DFT results

| Compound | Symmetry | System | Functional | Remark | E_vac − E_CBM [eV] |
|---|---|---|---|---|---|
| (010)-oriented double perovskite Ca2FeO6Os surface | P2_1/c | 11.0 Å thick film | GGA-PBEsol | doubtful | 4.4 |
| I2Mg | R-3m | ultrathin sheet, 3-layer-thick film | HISS | - | 2.4 |
| (100)-oriented ordered InGaS1.5Se1.5 surface | C2 | 4.8 Å thick film | HSE | - | 4.9 |
| (010)-oriented AgBrH3N surface | P2_1/m | 14.8 Å thick film | rev-vdW-DF2 | - | 3.0 |
| (001)-oriented Li2O surface | P4_2/mnm | 4.6 Å thick film | rev-vdW-DF2 | - | 2.4 |
| (110)-oriented Li4O5U surface | I4/m | 18.9 Å thick film | GGA-PBEsol | - | 3.4 |
| ordered Hf0.6Ti0.4SSe | Cm | ultrathin sheet, thickness 1 layer | r2SCAN+D3(BJ) | - | 5.5 |
| (010)-oriented O2S2SnSr2 surface | C2/m | 7.6 Å thick film | GGA-PBEsol | - | 2.8 |